First-principles data

[r²SCAN] Cd5ZnS2Te4 in Cm, +3% (001) biaxial strain: volume = 31.6 Å³/atom
[GGA-PBEsol] Li2NbVSe4 in P-6m2: elastic constant C13 = 37.10 GPa, elastic constant C33 = 109.8 GPa, elastic constant C44 = 46.69 GPa, Poisson's ratio (Hill average) = 0.215, longitudinal speed of sound in a polycrystal = 4.918 km/s, transverse speed of sound in a polycrystal = 2.964 km/s